Simulation summary

Crystal, Space group, Case, Method, Result, observed
Mn2ZnC, R-3m, "N substituting for C, 1 in 7", r2SCAN, lattice parameter a 2.845 Å; unit-cell parameter c 19.25 Å; average distance from the dopant site to its 6 nearest neighbors 1.977 Å; relative variation of the volume per atom -0.310 %, -
Ag2In, No. 62, -, r2SCAN, lattice parameter a 6.007 Å; lattice parameter b 4.244 Å; unit-cell parameter c 8.878 Å, -
cesium hexafluoroplatinate(IV) (Cs2PtF6), No. 164, -, r2SCAN, lattice parameter a 6.230 Å; unit-cell parameter c 4.981 Å, "a = 6.22, c = 5.01 Å (trigonal)"
2H-indium arsenide, -, "Ru_In, 25% Ru-doped", r2SCAN, lattice parameter a 4.186 Å; unit-cell parameter c 6.867 Å; average distance from the dopant site to its 4 nearest neighbors 2.434 Å; relative variation of the volume per atom -8.550 %, -
ZrNi4In, No. 216, "Pd_Ni, on 1 of 16 sublattice sites", r2SCAN, lattice parameter a 6.901 Å; average distance from the dopant site to its 6 nearest neighbors 2.515 Å; relative variation of the volume per atom 1.753 %, -
Sc4InSnC2, No. 187, -, r2SCAN, lattice parameter a 3.361 Å; unit-cell parameter c 15.02 Å, -
Na2BiInSe4, No. 10, "Pb_Na (site 2 of 2), 25% Pb-doped", r2SCAN, lattice parameter a 7.222 Å; lattice parameter b 4.144 Å; unit-cell parameter c 7.435 Å; average distance from the dopant site to its 6 nearest neighbors 3.023 Å; relative variation of the volume per atom 2.931 %, -
In3Ga2Al3N8, Cmm2, -, r2SCAN, lattice parameter a 6.552 Å; lattice parameter b 6.555 Å; unit-cell parameter c 9.279 Å, -
Sc4RhPd2Au, No. 166, -, r2SCAN, lattice parameter a 4.659 Å; unit-cell parameter c 22.92 Å, -
ScZn2, No. 189, "Mg_Sc, on 1 of 9 sublattice sites", r2SCAN, lattice parameter a 7.059 Å; unit-cell parameter c 3.536 Å; average distance from the dopant site to its 11 nearest neighbors 2.925 Å; relative variation of the volume per atom -0.298 %, -
platinum triiodide (PtI3), No. 15, -, r2SCAN, lattice parameter a 6.978 Å; lattice parameter b 12.23 Å; unit-cell parameter c 13.45 Å, -
Mg2CdZn2Se5, No. 119, -, r2SCAN, lattice parameter a 4.138 Å; unit-cell parameter c 29.55 Å, -